First-principles data

We ran r²SCAN+rVV10 on Sr3SnBi4 (Pmn21) and found that its calculated band gap is 0.00 eV.